Calculated properties

CsAcF4 (P4/mmm, no. 123) / rSCAN (remark: doubtful) / hole mass (harmonic mean over directions): 3.123 m_e
Rb2KNa3F6 (C2) / PBEsol (remark: doubtful) / hole mass (harmonic mean over directions): 3.453 m_e
MgCd3ZnTe5 (R3m, no. 160) / PBEsol / hole mass (harmonic mean over directions): 0.195 m_e / shear modulus (Hill average): 14.60 GPa / Young's modulus (Hill average): 39.18 GPa / elastic constant C11: 63.99 GPa / elastic constant C12: 30.94 GPa
ZrTiPt2Si2 (P-4m2) / r2SCAN+D3(BJ) / hole mass (harmonic mean over directions): 0.573 m_e
Mg2CdZnO4 (R-3m, no. 166) / PBEsol (remark: doubtful) / hole mass (harmonic mean over directions): 1.082 m_e
SrGeBr (R-3m, no. 166) / HSE06 (remark: doubtful: the gap is so narrow that the bands may be inverted) / hole mass (harmonic mean over directions): 0.874 m_e
HgPb3Se3Te (R3m, no. 160) / r2SCAN / hole mass (harmonic mean over directions): 0.553 m_e
Ca3BPO3 (P63/mmc) / r2SCAN+D4 (remark: doubtful) / hole mass (harmonic mean over directions): 1.528 m_e
K5AuBr4 (C2/m, no. 12) / PBEsol / hole mass (harmonic mean over directions): 2.750 m_e / shear modulus (Hill average): 7.54 GPa / Young's modulus (Hill average): 19.33 GPa / Poisson's ratio (Hill average): 0.281 / longitudinal speed of sound in a polycrystal: 2.724 km/s
NaSrTeI (R3m, no. 160) / r2SCAN / hole mass (harmonic mean over directions): 0.893 m_e
Na2ZrF6 (P-31m, no. 162) / LDA (VWN) (remark: doubtful) / hole mass (harmonic mean over directions): 7.759 m_e
Cs3Bi3Te2SSe3 (Cm, no. 8) / PBEsol+D3 (remark: doubtful) / hole mass (harmonic mean over directions): 0.888 m_e
Ge2TeS2Se (Cm, no. 8) / optB88-vdW / hole mass (harmonic mean over directions): 1.426 m_e
Rb2LaBiTe2S2 (P2/m, no. 10) / LDA (remark: doubtful) / hole mass (harmonic mean over directions): 0.487 m_e
KCd2InTe4 (I-42m, no. 121) / r2SCAN+D3(BJ)-ATM / hole mass (harmonic mean over directions): 0.389 m_e
K2MgCdSb2 (P-4m2, no. 115) / WC (remark: doubtful) / hole mass (harmonic mean over directions): 0.215 m_e